{"compound": "ThRhP", "space_group": "F-43m", "method": "PBEsol", "remark": "doubtful", "average ε_∞": 20.05, "orientationally averaged refractive index in the long-wavelength limit": 4.477}